crystal & space group & system & theory & remark & result \\
\hline
A15 Ti$_3$Au & - & substitutional Ta on the Ti site (Ta$_{Ti}$), 1 in 24 & r²SCAN & - & average DOS within approximately ±0.4 eV of the Fermi level 0.949 states/eV per atom \\
Ti3Ta2Al2C3 & R3m & Hg substituting for Al (next to 6 Al, 3 Ta and 3 Ti), 1 in 8 & r²SCAN & - & unit-cell parameter a 3.091 Å; lattice parameter c 48.89 Å; average of the 12 shortest interatomic distances from the doping site 3.001 Å; ΔV/V (per-atom volumes) 0.902 % \\
pyrite-type tin dioxide & - & substitutional Mo on the Sn site (Mo$_{Sn}$), 6.25% Mo & BEEF-vdW & doubtful: the moment doesn't fit the electron count, so bands are partly filled on this k-mesh & net μ$_{spin}$ per cell 1.038 μB; largest atomic spin magnetic moment 0.890 μB \\
Mo2Al & P-3m1 & - & GGA-PBEsol & - & elastic-constant Debye temperature T$_D$ 450.1 K \\
HfTiSe$_2$Te$_2$ & P3m1, #156 & - & HSE06+D3(BJ) & - & average DOS within approximately ±0.4 eV of the Fermi level 0.258 states/eV per atom \\
barium gallium niobium oxide Ba$_2$GaNbO$_6$ & P4/mmm, #123 & substitutional N on the O site (N$_{O}$) (next to 1 Ga and 1 Nb), 1 in 24 & r²SCAN & - & net μ$_{spin}$ per cell 1 μB; largest atomic spin magnetic moment 0.425 μB \\
palladium nickel aluminum phosphide Pd$_4$NiAlP & P4/mmm, #123 & substitutional Cu on the Pd site (Cu$_{Pd}$), 1 in 16 & MACE-MPA-0 (machine-learned potential) & - & substitution energy 0.8 eV \\
Mn-Rh-Cu compound MnRh$_5$Cu$_2$ & I4/mmm, #139 & (100) facet, 3.8 Å film & GGA-PBEsol & - & magnetic moment 0.2 Bohr magnetons per atom \\